Computed values

HSE06 run on V_Si defect in the near-interface region of SiO₂-on-Si₀.₅Ge₀.₅(001) with Si₀.₅Ge₀.₅ pseudomorphically strained to Si, 7.9 Å into the Si0.5Ge0.5 from interface 1, at a site bonded to 2 Ge + 2 Si (remark: one site in one model; this method missed its lab check) finished: 0/-1 trap level above the Si₀.₅Ge₀.₅ valence band edge = 0.25 eV, Ec − E(0/-1), Si₀.₅Ge₀.₅ = 0.49 eV, ε(0/-1) − E_VBM, a-SiO₂ = 4.21 eV, (0/-1) charge transition level below the CBM of amorphous SiO₂ = 3.26 eV, -1/-2 trap level above the Si₀.₅Ge₀.₅ valence band edge = 0.50 eV, Ec − E(-1/-2), Si₀.₅Ge₀.₅ = 0.24 eV
TASK run on a Ge vacancy near the interface of pseudomorphic Si0.5Ge0.5 on Si(001), 2.1 Å into the Si0.5Ge0.5 from interface 1, at a site bonded to 4 Si (remark: one site in one model; a nearby site is lower; a lower state of another sort isn't counted; the same calculation in HSE06 missed its lab check) finished: 0/-1 trap level above the Si₀.₅Ge₀.₅ valence band edge = 0.26 eV